DFT results

HSE06 on r2SCAN geometries run on a-In–Ga–Zn–O with cation ratio In:Ga:Zn = 1:3:2, In atom (neighbours O at 2.06, 2.09, 2.16 and 2.24 Å; H at 2.25 Å; nearest metal Zn at 3.06 Å; 2.02 Å from the defect) at an O vacancy holding one H (charge 0; as H on metal; the missing O was bonded to 2 In and 1 Ga; nearest metals In at 1.7 Å, In at 2.0 Å, Ga at 2.2 Å, Zn at 3.4 Å and Zn at 3.5 Å) (remark: not checked against measurements; a learned potential made the glass; this method's Ga and In couplings were 30 to 70% too small in two measured radicals; the isotropic part lacks core polarization; this form is never the stable one in HSE06) finished: isotropic part of the ¹¹⁵In hyperfine tensor = 553 MHz, principal value of A(¹¹⁵In) with the smallest magnitude = 524 MHz, principal ¹¹⁵In hyperfine coupling constant of intermediate magnitude = 527 MHz, A_max(¹¹⁵In) (hyperfine principal value of largest magnitude) = 610 MHz
transition-state theory on CCSD(T)//PBE0-D3(BJ) run on gas-phase reaction Hf(iBu)Cl3 → HfHCl3 + Me2C=CH2 (remark: not checked against measurements; the saddle lies below the separated products) finished: log10 of the high-pressure-limit unimolecular rate constant k∞ in s⁻¹ at 200 °C = 0.8, log10 of the high-pressure-limit unimolecular rate constant k∞ in s⁻¹ at 300 °C = 3.0, log10 of the high-pressure-limit unimolecular rate constant k∞ in s⁻¹ at 400 °C = 4.6
PBEsol run on Ir cluster with 2 atoms on Rh(111), lowest-energy 3D or upright configuration finished: closest Ir···Ir contact within the cluster = 2.18 Å, min. distance to a surface rhodium atom = 2.42 Å, overall charge state of the cluster from Bader charge analysis = -0.08 e, total Hirshfeld spin moment of the cluster = 0.5 μ_B, cluster–substrate binding energy excluding the relaxation of the detached cluster (positive = bound) = 5.21 eV
ωB97M-V//ωB97X-D3(BJ) run on the gas-phase dissociative electron attachment e⁻ + BMe(NEt2) → BMe + NEt2⁻ (remark: not checked against measurements) finished: thermochemical threshold at 0 K = 3.31 eV
ωB97M-V//ωB97X-D3(BJ) run on gaseous PbMe4, name: tetramethyllead (remark: the ion is at best metastable) finished: C 2p character of the excess-electron orbital in the relaxed anion = 39 %, Pb 6p character of the excess-electron orbital in the relaxed anion = 23 %, Pb 6s character of the excess-electron orbital in the relaxed anion = 19 %, C 2s character of the excess-electron orbital in the relaxed anion = 9 %, H 1s character of the excess-electron orbital in the relaxed anion = 4 %, fraction of the relaxed anion's excess-electron orbital outside the occupied free-atom shells = 5 %
r2SCAN-D4/SMD//B3LYP-D4 with 12 explicit outer waters run on the aqueous half-reaction [CuI(H2O)4]⁺ + e⁻ ⇌ [CuI(H2O)3] + H2O (remark: the method's mean absolute error on like measurements is 0.30 V) finished: standard-state reduction potential referenced to SHE = 0.24 V
r²SCAN run on beta-Si3N4, oxygen–carbon defect pair (O_N–C_Si), defect charge -1, N site with CN = 3, host d(N–Si) = 1.73–1.74 Å finished: Si Bader charge (one atom, 5.7 Å from the defect center) = 3.09 e
PBEsol ΔSCF on r2SCAN+rVV10 geometries run on Ru(0001), with a quarter layer of O in hcp hollows (2×2), Cl atom (bonded to 3 Ru of the surface) of reacted WOCl4 (split into Cl3OW (on O and Ru) and Cl (on Ru)), coverage 0.99 per nm² (remark: its lab check passed, but had no case like this; other products may be lower) finished: Cl 2p3/2 core-level binding energy (CLBE, Fermi-level reference, aligned to one measured peak) = 198.58 eV
r²SCAN run on Al on In's site with added H near the interface of amorphous HfO2 on amorphous In2O3, 0.3 Å into the amorphous In2O3 from interface 1 (remark: one site in one model; not checked against measurements) finished: binding energy of H relative to a free H atom (positive if bound), Fermi level at the VBM of amorphous In2O3 = 4.60 eV, Eb(H) at EF = midgap of a-In2O3 (vs. free H atom, Eb > 0 means bound) = 4.03 eV, binding energy of H relative to a free H atom (positive if bound), Fermi level at the CBM of amorphous In2O3 = 3.47 eV
rev-vdW-DF2//r2SCAN+rVV10 run on hydroxylated monoclinic ZrO2(-111), with 4.5 bridging OH per nm², carrying the product of O-H* + RuCp2 → O-Ru(C5H5)* + CpH, reaction Ru(C5H5)* + H2 → RuH(C5H5)* + H* (with that H on an atom that held the fragment), 1.33 nm² surface unit cell (remark: not checked against measurements; a lower path may exist; the precursor's own reaction is doubtful) finished: transition-state energy relative to the adsorbed state = 0.90 eV, apparent activation energy relative to the separated reactants = 0.86 eV
LAK on r2SCAN geometries run on amorphous InGaZnO4 cooled from the melt at 270 K/ps, O atom (bonded to 2 Ga and 1 Zn; 2.93 Å from the defect) at an O vacancy (charge +2; the missing O was bonded to 1 In, 1 Ga and 2 Zn; nearest metals Ga at 2.2 Å, In at 2.4 Å, Zn at 2.7 Å, Zn at 2.9 Å and Ga at 3.3 Å) (remark: such values missed their lab check; a learned potential made the glass) finished: ¹⁷O quadrupolar coupling constant C_Q = 5.00 MHz
HSE06 (partly with r2SCAN force constants) + T-matrix and Boltzmann transport run on diamond cubic Si [Fd-3m], N on Si's site, neutral, 1 unpaired electron, N relaxed off the site, 1e20 defects/cm³ (remark: the same calculation in r2SCAN missed its lab check; leaves out scattering by the defect's spin or reorientation; from a small supercell, whose images affect the defect strongly) finished: κL (300 K, defect mass perturbation only) = 158 W/(m K), κL (300 K, defect IFC perturbation only) = 91.4 W/(m K)
PBEsol on HSE06 geometries run on α-Al2O3 [R-3c], C on O's site, charge +3, spin 1/2, about C1 symmetry, nucleus: Al with 5 O at 1.76 to 2.07 Å and 1 C at 2.16 Å, 2.16 Å from the atom with the most spin finished: N↑ − N↓ in the atom's Voronoi cell = 0.038 electrons
harmonic transition-state theory on RPBE//rev-vdW-DF2 run on reaction Ti(CH3CH(CH3)O)2N* + H* → Ti(CH3CH(CH3)O)N* + CH3CH(CH3)OH* on N/Ti-terminated TiN(100) (remark: the saddle is only one stage's, and another may be higher; DFT didn't follow the whole path) finished: 200 °C forward rate constant per site at unit coverages, log10(k/s⁻¹) = -7.0, 300 °C forward rate constant per site at unit coverages, log10(k/s⁻¹) = -3.6, 400 °C forward rate constant per site at unit coverages, log10(k/s⁻¹) = -1.1
r2SCAN+rVV10//rev-vdW-DF2 run on solid C9H27ClSi4 (SMILES C[Si](C)(C)[Si](Cl)([Si](C)(C)C)[Si](C)(C)C), molecular crystal, space group Pa-3, 8 formula units per primitive cell (remark: the same calculation in rev-vdW-DF2 missed its lab check on differences between like compounds) finished: electronic sublimation energy (no vibrational corrections) = 94.2 kJ mol⁻¹, sublimation enthalpy at 298 K from the static energy with a −2RT correction = 89.2 kJ mol⁻¹
PBEsol ΔSCF on r2SCAN+rVV10 geometries run on a-SiO2 (4.1 Si-CH3/nm²), C atom (in a molecule with no bond to the surface; bonded to 4 C) of intact adsorbed dicobalt hexacarbonyl tert-butylacetylene, areal coverage of 0.69 per square nanometer (remark: its lab check passed, but had no case like this; one small patch, and a learned potential made the glass) finished: EB(C 1s) (adsorbate-free surface E_vac = 0, calibrated to one experimental line) = 290.31 eV
r²SCAN run on (20-25) twin interface in TaN (WC type) finished: distance from the centre of the largest interstitial void to the nearest atomic nucleus = 2.19 Å
rev-vdW-DF2 run on Ti_Mo defect in a free-standing 2H-MoTe2 monolayer (remark: such values missed their lab check) finished: (2−/−) double acceptor level above the valence band = 1.09 eV, (2−/−) double acceptor level below the conduction band = 0.02 eV, (-1/-2) charge transition level relative to the vacuum level = -3.99 eV
r2SCAN with semicore states run on a-In–Ga–Zn–O with cation ratio In:Ga:Zn = 5:1:6, Zn atom (bonded to 4 O at 1.97 to 2.06 Å), defect-free quenched configuration #1 (remark: such values missed their lab check; a learned potential made the glass) finished: ⁶⁷Zn C_Q = 34.8 MHz
r2SCAN+rVV10 run on interstitial O at the coincidence interface of tetragonal MoSi2(110) with two sheets of graphene, one solute per 0.71 nm² of interface, 4:13 surface-cell match, rotation angle 13.9°, graphene under 2.1% and 1.8% in-plane strain (remark: not checked against measurements; an idealized interface, with no sites tried inside the graphene) finished: segregation energy at the most stable site, relative to an interstitial site in bulk MoSi2 (negative = favourable) = -4.46 eV
r2SCAN ΔSCF on r2SCAN+rVV10 geometries run on hydroxylated (-111) surface of monoclinic HfO2 (2.3 terminal OH/nm², 2.3 bridging OH/nm², 2.3 H2O/nm²), C atom (in C2H3O2; bonded to 3 H and C) of reacted acetic acid (split into C2H3O2 (on Hf) and H (on O)), areal coverage of 0.76 per square nanometer (remark: its lab check passed, but had no case like this; other products may be lower) finished: EB(C 1s) (adsorbate-free surface E_vac = 0, calibrated to one experimental line) = 290.26 eV
r2SCAN+rVV10 with HSE06 band edges + a hydrogenic model with r2SCAN's band mass run on wurtzite CdS, aluminum substituting for cadmium, best-case growth conditions for incorporation, μ_Al = -0.9 eV and μ_Cd = 0 eV with the elemental standard states as zero (remark: not checked against measurements) finished: defect formation energy ΔHD,q (q = 0, EF = EV) = 0.45 eV
ωB97M-V//ωB97X-D3(BJ) run on gaseous ZrF4(py), name: tetrafluoro(pyridine)zirconium (remark: not checked against measurements) finished: vertical ionization energy = 10.57 eV, adiabatic ionisation potential (AIP) for forming the cation as weakly bound fragments = 9.94 eV, EA (vertical) = 0.33 eV, electron affinity E(optimized neutral) − E(optimized anion) = 0.99 eV, VDE (anion) = 1.62 eV
r²SCAN run on N-doped Ge (Fd-3m, 8.1×10²⁰ cm⁻³, 1.85 at.% substitutional N), non-SOC calculation, ordered array of neutral impurities, host at its undoped r2SCAN lattice constants, conduction band edge defined at L (remark: not checked against measurements; its carriers are neither clearly free nor bound; the conduction band edge is ill-defined) finished: shift with doping of the lowest-lying state of the split conduction band minimum (CBM) = -0.697 eV, spectral weight carried by the lowest level arising from the conduction-band-edge splitting = 31 %, E(2nd-lowest split CBM level, doped) − E_CBM(undoped) = 0.222 eV, spectral weight (split conduction band edge, 2nd-lowest level) = 65 %
PW6B95-D3(BJ)//ωB97X-D3(BJ) run on gas-phase silylation Ru(EtCp)2 + SiH4 → Ru(EtCp)(SiH3) + EtCpH, EtCpH: 1-ethylcyclopentadiene (remark: not checked against measurements) finished: enthalpy change of the reaction at 298 K = 299.3 kJ mol⁻¹
r2SCAN+rVV10//rev-vdW-DF2 run on fragmentation of adsorbed Ir(C2H4) into one Ir adatom and adsorbed C2H4 on Ir(111) already carrying 9.7 Zn adatoms per square nanometer, 1.03 nm² surface supercell (remark: this method puts whole depositions too far uphill) finished: reaction energy at infinite separation of the adsorbed species = 1.01 eV
ωB97X-D3(BJ) run on gaseous TiMeF⁻, doublet, anion of: fluoro(methyl)titanium finished: zero-point energy = 0.932 eV, minimum harmonic frequency ω_min = 93 cm⁻¹, highest harmonic frequency = 3083 cm⁻¹
rev-vdW-DF2//r2SCAN+rVV10 run on initially clean AlN(10-10) with 6.5 nm⁻² of N replaced, each by 3 F, surface unit cell of 0.93 nm² (remark: a rebuilt layer, which a real surface needn't reach) finished: E_vac(modified) − E_vac(unmodified), each relative to the potential deep in the slab = 1.85 eV
LDA run on w-GaN:Gd with Gd at 33.3% of cation sites, (0001) film, biaxial strain ε = +3%, one Ga32Gd16N48 quasirandom cell, no domain walls (remark: not checked against measurements) finished: elastic constant C11 = 211 GPa, elastic constant C12 = 107 GPa, elastic constant C13 = 106 GPa, elastic constant C33 = 206 GPa, elastic constant C44 = 70 GPa
ωB97M-V/SMD//B3LYP-D4 run on cleavage of the Ge–Si bond by aqueous HF2⁻ in the Ge(SiH3)(OH)2-SiH3 cluster model of SiGe, 4 extra explicit H2O, [etchant] = 1 M, associative alternative to the lowest pathway found (remark: this method missed its lab check; ωB97M-V's barriers for Ge and SiGe are far above those from measured etch rates) finished: maximum Gibbs energy rise from the reactants or any minimum to a later transition state at 25 °C = 135.4 kJ mol⁻¹
r2SCAN-D4//ωB97X-D3(BJ) run on gas-phase dissociative ionization e⁻ + AlCpH2 → AlH2 + Cp⁺ + 2 e⁻ (remark: not checked against measurements) finished: thermochemical threshold at 0 K = 11.45 eV
r²SCAN run on cubic InP [F-43m, #216], magnesium substituting for indium, charge -1, atom: P with 1 Mg at 2.51 Å and 3 In at 2.53 Å, 2.5 Å from the defect finished: ground-state q_Bader(P) = -1.05 e, defect-induced change in the Bader charge on phosphorus = -0.23 e